Computed values

According to PBEsol, a neutral Fe vacancy in Mn2FeTaO6 [R3] (40-atom cell, from the pure elements) has a formation energy of 0.22 eV.
At the LAK level, a neutral Mg-on-Zn antisite (site 4 of 4) in MgZn2O3 [Amm2] (24-atom cell, from the pure elements) (remark: doubtful: it includes the strain energy of another functional's geometry) shows a formation energy of -2.56 eV.
According to vdW-DF-C09, a neutral O interstitial in Ca2Ag3Ga4Al [P-4m2] (30-atom cell, from the pure elements) (remark: doubtful: it includes the strain energy of another functional's geometry) has a formation energy of -3.38 eV.
At the PBEsol level, a neutral Rh antisite on the Ir site (Rh_Ir) in Ca2IrRh3 [R-3m, #166] (24-atom cell, from the pure elements) shows a formation energy of 0.07 eV.